Computed values

[HISS] C on Hf's site near the interface of monoclinic HfO2(001) on amorphous SiO2, 0.4 Å into the monoclinic HfO2 from interface 2, at a site bonded to 7 O, Fermi level at the VBM of monoclinic HfO2, against graphite and hcp Hf (remark: one site in one model; includes a wider rearrangement of the stack; a hybrid's energy for a metal is a doubtful reference; not checked against measurements): formation energy of the +2 charge state = 5.01 eV, formation energy of the +1 charge state = 6.60 eV, formation energy of the 0 charge state = 8.15 eV
[rev-vdW-DF2] elementary step MoOF4* → MoF4* + O* on C2H5-covered Mo(110) with 3.6 preadsorbed C2H5 per nm², cell cross-section 1.12 nm^2 (remark: this method missed its lab check on clean surfaces' barriers): transition-state energy referenced to the vapour-phase reactant = -3.35 eV, transition-state destabilization relative to the clean surface, both energies referenced to the gas (positive = less stable) = 0.12 eV
[rev-vdW-DF2//r2SCAN+rVV10] RuO4 adsorbed on Si(110)-(1×1)-H with monolayer H termination of the top Si atoms, coverage 0.80 per nm², reacted: split into RuO3H (with H from the surface, on Si) and O (on Si), 1 Ru-O bond opened (remark: not checked against measurements; other products may be lower): reactive adsorption energy from the gas (negative if exothermic) = -5.04 eV
[PBEsol ΔSCF on r2SCAN+rVV10 geometries] bare Si0.5Ge0.5(100) in the p(2×2) buckled-dimer reconstruction, Hf atom (bonded to 3 N and 5 C, and to Ge of the surface) of intact adsorbed HfCp(NMe2)3, adsorbate coverage of 0.82 per nm² (remark: its lab check passed, but had no case like this; one random arrangement of the alloy; partly dissociated, with a bond stretched by over 18%; its calibration, in a metal, may not carry over; at best metastable, as a reacted form is lower; less sure for a transition metal in a compound): Hf 4f7/2 BE (vs. E_vac of the adsorbate-free surface, one-point calibration to experiment) = 20.47 eV